Simulation summary

| Crystal | Space group | Method | Real part of the dielectric function at 633 nm | Imaginary part of the dielectric function at 633 nm |
|---|---|---|---|---|
| rhombohedral Ni$_{3}$Mn$_{2}$P | #166 | r²SCAN | 2.4 | 24 |
| tetragonal Ga$_{5}$Ag | #123 | r²SCAN | -49 | 25 |
| tetragonal Al$_{2}$Cu$_{2}$Ba | #139 | r²SCAN | -6.8 | 20 |
| hexagonal Al$_{3}$CuSc$_{3}$Si$_{2}$ | #189 | r²SCAN | 6.0 | 26 |
| orthorhombic Au$_{2}$MgBa$_{2}$ | #72 | r²SCAN | -8.2 | 14 |
| tetragonal Ir$_{2}$RhScB | #123 | r²SCAN | 11 | 23 |
| orthorhombic SnMg | #38 | r²SCAN | -27 | 17 |
| orthorhombic ZnAuLa$_{2}$ | #51 | r²SCAN | -4.9 | 20 |